[r2SCAN+rVV10] monoclinic Sr3SbAs (space group P21/c) (remark: without LO-TO splitting): top optical phonon = 172 cm-1
[r2SCAN+U] CaMo2O4 (space group Pmmn), at 600 K: median free path (heat carriers) = 19 nm, median speed (heat carriers) = 3.2 km/s, median lifetime (heat carriers) = 5.4 ps
[r2SCAN+rVV10] trigonal Ga2Ca2O2Se3 (space group P-3m1): mean on site force constant (Ca) = 104 N/m, mean on site force constant (Ga) = 232 N/m, mean on site force constant (O) = 181 N/m, mean on site force constant (Se) = 126 N/m
[HSE06 + SOC] rhombohedral InCdSbSe (space group R3m), CB electrons: Seebeck coefficient at 900 K (doping 1e+18 per cm³) = -92 μV/K, Seebeck coefficient at 900 K (doping 1e+19 per cm³) = -140 μV/K